Calculated properties

r²SCAN run on Na4Ge2S5 (space group P-1, No. 2) finished: electron mass (at 7° from a) = 0.52 m_e, electron mass (at 8° from the normal to the ab plane) = 0.68 m_e, electron mass (at 8° from b) = 4.2 m_e
r²SCAN run on NpP2BrO8 (space group P-1) finished: electron mass (at 9° from a) = 1.7 m_e, electron mass (at 12° from the normal to the ac plane) = 5.1 m_e
r²SCAN+rVV10 run on MnCaBaS3 (space group Cmcm, No. 63) finished: electron mass (along a) = 0.45 m_e, electron mass (along b) = 0.69 m_e, electron mass (along c) = 0.88 m_e
r²SCAN+rVV10 run on AgHg2O5N (space group Pnma, No. 62) finished: electron mass (along b) = 0.40 m_e, electron mass (along c) = 0.55 m_e, electron mass (along a) = 2.1 m_e
r²SCAN+rVV10 run on C12H16CuN2O8 (space group P-1) finished: electron mass (at 2° from a) = 7.1 m_e
r²SCAN+U run on W2Fe2Ca3O12 (space group Pm, No. 6) finished: electron mass (along b) = 0.98 m_e, electron mass (at 22° from [10−1]) = 5.5 m_e, electron mass (at 3° from [101]) = 14 m_e
r²SCAN+rVV10 run on MoW3Te4Se4 (space group P3m1, No. 156) finished: electron mass (in the ab plane) = 0.47 m_e
r²SCAN run on WSr2BaN4 (space group Pbca, No. 61) finished: electron mass (along a) = 0.90 m_e, electron mass (along c) = 1.4 m_e, electron mass (along b) = 5.1 m_e
r²SCAN+rVV10 run on PrBr2Cl (space group P21/m, No. 11) finished: electron mass (along b) = 1.1 m_e, electron mass (at 10° from a) = 1.1 m_e, electron mass (at 10° from the normal to the ab plane) = 2.0 m_e
r²SCAN+rVV10 run on HgCu2I3Br (space group Cm, No. 8) finished: electron mass (along b) = 0.19 m_e, electron mass (at 4° from a) = 0.29 m_e, electron mass (at 4° from the normal to the ab plane) = 0.34 m_e
r²SCAN+rVV10 run on C8H4N2S2 (space group P21/c) finished: electron mass (along b) = 4.3 m_e, electron mass (at 23° from [101]) = 9.4 m_e, electron mass (at 13° from [10−1]) = 27 m_e
r²SCAN+rVV10 run on SnAg2GeSe4 (space group Pmn21, No. 31) finished: electron mass (along a) = 0.13 m_e, electron mass (along c) = 1.7 m_e, electron mass (along b) = 1.9 m_e